[PBEsol+DMFT] VPd₂ [#12]: largest screened d-shell local moment in the paramagnetic phase = 0.624 μ_B, largest instantaneous d-electron local moment = 2.100 μ_B, quasiparticle mass enhancement = 1.486
[PBEsol+DMFT] RuCoNi [#107]: largest screened d-shell local moment in the paramagnetic phase = 0.456 μ_B, largest instantaneous d-electron local moment = 1.576 μ_B
[PBEsol+DMFT] MgFeIr₂ [#225], neutral Fe vacancy (V_{Fe}), 32 atoms per supercell: largest screened d-shell local moment in the paramagnetic phase = 2.838 μ_B, largest instantaneous d-electron local moment = 3.006 μ_B
[PBEsol+DMFT] Sr2AlNbO6 [Fm-3m], Mn substituting for Nb, 1 in 4: largest screened d-shell local moment in the paramagnetic phase = 2.895 μ_B, largest instantaneous d-electron local moment = 3.146 μ_B
[PBEsol+DMFT] Pd₃Ni₇ [#187], Ag-for-Ni substitution (Ag_{Ni}) (site 2 of 4), 14.3% Ag substitution: largest screened d-shell local moment in the paramagnetic phase = 0.536 μ_B, largest instantaneous d-electron local moment = 1.052 μ_B
[PBEsol+DMFT] FePO₄ (iron(III) phosphate) [#5], As-for-P substitution (As_{P}), sublattice concentration 1/4: largest screened d-shell local moment in the paramagnetic phase = 4.696 μ_B, largest instantaneous d-electron local moment = 4.724 μ_B
[PBEsol+DMFT] SrCu₂O₃ [#65], Se-for-O substitution (Se_{O}) (6-fold site), sublattice concentration 1/18: largest screened d-shell local moment in the paramagnetic phase = 0.737 μ_B, largest instantaneous d-electron local moment = 0.931 μ_B
[PBEsol+DMFT] Cu2Sb-type MnAlGe [P4/nmm], Si substituting for Mn, 12.5% Si: largest screened d-shell local moment in the paramagnetic phase = 1.629 μ_B, largest instantaneous d-electron local moment = 2.394 μ_B
[PBEsol+DMFT] Sr₂Ni₂Sn₂N [#12]: largest screened d-shell local moment in the paramagnetic phase = 0.073 μ_B, largest instantaneous d-electron local moment = 1.035 μ_B, quasiparticle mass enhancement = 1.190
[PBEsol+DMFT] Mn₅NiS₈ [#119]: largest screened d-shell local moment in the paramagnetic phase = 3.630 μ_B, largest instantaneous d-electron local moment = 3.798 μ_B
[PBEsol+DMFT] TiIr₂In(110) slab [#123], film 4.2 angstroms in thickness: largest screened d-shell local moment in the paramagnetic phase = 0.082 μ_B, largest instantaneous d-electron local moment = 1.519 μ_B, quasiparticle mass enhancement = 1.023
[PBEsol+DMFT] CaMn2NP, (100) film, about 7 Å thick (on the ordered crystal's own axes), with Zn for the outermost Mn: largest screened d-shell local moment in the paramagnetic phase = 1.161 μ_B, largest instantaneous d-electron local moment = 2.247 μ_B, quasiparticle mass enhancement = 2.127
[PBEsol+DMFT] W₄CoCuAl₁₀ [#123]: largest screened d-shell local moment in the paramagnetic phase = 1.147 μ_B, largest instantaneous d-electron local moment = 1.670 μ_B
[PBEsol+DMFT] FeCo₄Pd₅PtCu [#6]: largest screened d-shell local moment in the paramagnetic phase = 2.874 μ_B, largest instantaneous d-electron local moment = 3.010 μ_B
[PBEsol+DMFT] V₄SiSb₂(101) slab [#140], film 4.2 angstroms in thickness: largest screened d-shell local moment in the paramagnetic phase = 0.647 μ_B, largest instantaneous d-electron local moment = 2.028 μ_B, quasiparticle mass enhancement = 1.418
[PBEsol+DMFT] orthorhombic erbium orthochromite(100) slab, film 5.5 angstroms in thickness: largest screened d-shell local moment in the paramagnetic phase = 2.815 μ_B, largest instantaneous d-electron local moment = 2.978 μ_B